formula, space group, system, functional, remark, result
α-GeSe, Pnma, "Pb on Ge's site, in the growth that favours it most, with chemical potentials relative to the elements of -0.95 eV for Pb and 0 eV for Ge", r²SCAN+rVV10 with HSE06 band edges, not checked against measurements, formation energy E_f of the defect with charge 0 for a Fermi level at the top of the valence band 0.21 eV; E_form (E_F at midgap) 0.21 eV
H-terminated Ge(001)-(2×1) except at the reaction site, -, "reaction SiHCl3(g) → SiCl3* + H* (dissociative adsorption; SiCl3 goes to the Sn atom and H to the Ge atom) at the two atoms of one dimer (bare Ge and bare Sn), 2.56 nm² cell", transition-state theory on HSE06-D3(BJ)//r²SCAN+rVV10 with a ωB97M-V cluster correction, r2SCAN+rVV10 missed its lab check on barriers, "decadic logarithm of the rate per available site in 1/s, from the gas phase over the barrier, at 1 Torr and 300 °C -3.6; decadic logarithm of the rate per available site in 1/s, from the gas phase over the barrier, at 1 Torr and 400 °C -2.9; decadic logarithm of the rate per available site in 1/s, from the gas phase over the barrier, at 1 Torr and 500 °C -2.3; base-10 logarithm of the rate constant (s⁻¹) at 300 °C, with the adsorbed state as the initial state 2.6; base-10 logarithm of the rate constant (s⁻¹) at 400 °C, with the adsorbed state as the initial state 4.0; base-10 logarithm of the rate constant (s⁻¹) at 500 °C, with the adsorbed state as the initial state 5.0"
clean InN(000-1)-2×2 with In adatoms, -, "reaction GaCl3(g) → GaCl2* + Cl* (dissociative adsorption; GaCl2 goes to the In adatom and Cl to the N rest atom) at an adatom and the nearest rest atom (bare In and bare N), 1.30 nm² cell", HSE06-D3(BJ)//r²SCAN+rVV10, r2SCAN+rVV10 missed its lab check on barriers; a higher saddle may lie on the way; a spin crossing wasn't calculated, activation energy from the adsorbed state 4.25 eV; energy of the transition state above the separated reactants -0.44 eV; reverse reaction barrier 0.98 eV
a free-standing (100) film of 6 cation layers cut from polar orthorhombic (Pca21) HfO2, -, "polar axis c, 1×2 cell, bare, doped with 2 Nd for Hf and 1 O vacancy per 51 Å² cell, dopants in the second cation layer", LDA on r²SCAN+rVV10 geometries, the same calculation in r2SCAN+rVV10 missed its lab check; the doped film is only metastable; the doped film is only metastable with the dopants in the middle; includes a rearrangement of a face with the dopants in the middle, Nd dopant segregation energy from the center of the film (negative favors segregation) -0.314 eV per Nd